Simulation summary

Crystal & Space group & System & Functional & Work function [eV] \\
\hline
(001)-oriented rock salt lanthanum monotelluride surface & Fm$\bar{3}$m & - & r²SCAN & 2.80 \\
(112)-oriented tetragonal VGaAl$_{2}$ surface & I$\bar{4}$m2 & - & r2SCAN+rVV10 & 4.37 \\
HfMnSi & Pnma & (013) surface & r²SCAN & 4.09 \\
(110)-oriented cubic ordered IrGa$_{0.5}$Al$_{0.5}$ surface & Fm$\bar{3}$m & - & r²SCAN & 5.09 \\
(121)-oriented tetragonal SrTa$_{4}$C$_{4}$ surface & I4/m & - & GGA-PBEsol & 4.20 \\
(100)-oriented tetragonal Ti$_{2}$Pt$_{2}$AlSb surface & P$\bar{4}$m2 & - & r²SCAN & 4.13 \\
(130)-oriented monoclinic Mn$_{2}$FeN$_{3}$ surface & C2/c & - & r²SCAN & 4.34 \\
(001)-oriented monoclinic Mo$_{13}$N$_{24}$ surface & C2/m & - & r2SCAN+rVV10 & 6.82 \\
(100)-oriented orthorhombic Tb$_{3}$Pd$_{3}$Ga$_{8}$ surface & Cmcm & - & r²SCAN & 4.11 \\
PtGe2Si3As2 & P-1 & (011) surface & r2SCAN+rVV10 & 4.87 \\
τ-MnAl & P4/mmm & (101) surface & r²SCAN & 4.65 \\
(001)-oriented tetragonal K$_{3}$Al$_{12}$O$_{4}$N$_{10}$ surface & P$\bar{4}$2m & - & r2SCAN+rVV10 & 2.35 \\
(10$\bar{1}$2)-oriented trigonal Nb$_{3}$GaSi$_{5}$ surface & P3$_{1}$21 & - & r²SCAN & 4.33 \\
(314)-oriented tetragonal V$_{6}$TcRh surface & I4/mmm & - & r²SCAN & 4.03 \\
(111)-oriented cubic Rh$_{3}$Sn surface & Pm$\bar{3}$m & - & r²SCAN & 4.69 \\
(001)-oriented tetragonal La$_{2}$SnSb$_{2}$Te$_{3}$ surface & P4/nmm & - & GGA-PBEsol & 4.35 \\
(101)-oriented tetragonal Ag$_{3}$Hg$_{2}$Zn$_{2}$ surface & I4/mmm & - & r²SCAN & 4.14 \\
(001)-oriented tetragonal TiSiS surface & P4/nmm & - & r²SCAN & 5.23 \\
(001)-oriented orthorhombic WNiPd surface & Pmmn & ISPIN = 1 & r²SCAN & 5.05 \\
(100)-oriented tetragonal Y$_{5}$Ag$_{2}$Sb surface & I4/mcm & - & r2SCAN+rVV10 & 3.21 \\
(001)-oriented orthorhombic BaIrAs$_{2}$ surface & Cmcm & - & r²SCAN & 3.33 \\
La6(OH)2As5 & R-3m & (0001) surface & r2SCAN+D4 & 2.19 \\
(310)-oriented monoclinic Ni$_{4}$Pt$_{5}$ surface & C2/m & - & r²SCAN & 5.15 \\
(001)-oriented tetragonal Hf$_{4}$Ti$_{10}$N$_{15}$ surface & P4/n & - & r²SCAN & 2.44 \\